DFT results

r2SCAN + spin-orbit coupling gives C4H6O3S2 in P21/c a spin splitting ΔE_VB of 0.00 meV, a VB spin-splitting coefficient α of 0.00 eV Å, a CB spin splitting of 0.00 meV and a CB spin-splitting coefficient α of 0.00 eV Å. r2SCAN predicts that GdCm(PO4)2 in I-4m2, tetragonal has a total moment μ_tot of 0.00 μB per formula unit. r2SCAN gives Ca1 Cu2 P4 in Fddd, orthorhombic a N(E_F) of 0.13 per eV per atom. r2SCAN+rVV10 gives Bi1 La4 Te7 in P-4m2, tetragonal an occupied Bi 6p band centre relative to E_F of -2.61 eV, a Te 5s PDOS per atom integrated over occupied states of 1.7, an occupied Te 5s band centre relative to E_F of -11.30 eV, a Te 5p PDOS per atom integrated over occupied states of 4.3 and an occupied Te 5p band centre relative to E_F of -2.97 eV. r2SCAN predicts that Cr1 P4 in Cc, monoclinic has a 11 component of the elastic stiffness tensor in Voigt notation of 273 GPa, a 12 component of the elastic stiffness tensor in Voigt notation of 72.0 GPa, a 13 component of the elastic stiffness tensor in Voigt notation of 19.9 GPa, a 22 component of the elastic stiffness tensor in Voigt notation of 226 GPa, a 23 component of the elastic stiffness tensor in Voigt notation of 6.8 GPa and a 33 component of the elastic stiffness tensor in Voigt notation of 211 GPa. r2SCAN predicts that Ge1 Mg1 Ru2 in Fm-3m, cubic has a formation energy from the elements of -0.16 eV/atom. r2SCAN predicts that Bi3 Cl1 O4 in C2/c, monoclinic has a density-of-states mass of conduction electrons of 0.38 mₑ, an effective density of states in the conduction band at 300 K of 5.8e+18 per cm³, an energy difference between the first and second conduction bands of 0.57 eV, a hole effective mass of 4.8 mₑ, a density of states effective mass of holes of 5.9 mₑ and a N_V (300 K) of 3.6e+20 per cm³. r2SCAN+rVV10 predicts that TlCm5Se8 in I-4, tetragonal has a magnitude of the Cm spin magnetic moment with spin-orbit coupling of 6.60 Bohr magnetons and a total spin magnetization with SOC of 6.84 μB per formula unit. r2SCAN+U predicts that LiTlMoF6 in C2 has an energy above the hull (EAH) of 24 meV/atom, a crystal density of 4.69 g/cm³ and a formation enthalpy with spin-orbit coupling of -2.674 eV/atom. r2SCAN+rVV10 predicts that K2 Se1 Te2 Tl2 in C2/m, monoclinic has an imaginary part of the interband dielectric function at 0.5 eV of 12, an imaginary part of the interband dielectric function at 0.75 eV of 11, an imaginary part of the interband dielectric function at 1 eV of 14, an imaginary part of the interband dielectric function at 1.25 eV of 15, an imaginary part of the interband dielectric function at 1.5 eV of 8.7 and an imaginary part of the interband dielectric function at 2 eV of 3.7. r2SCAN+rVV10 predicts that Br8 H2 K1 Tc1 in P-1, triclinic has a magnetic moment of 0.00 Bohr magnetons per atom. r2SCAN+rVV10 gives (NH4)3Zr2(SO4)F9·2H2O in C2/m, monoclinic an abs(C_Q) for S of 1.07 MHz and a highest-frequency S NQR line of 0.571 MHz.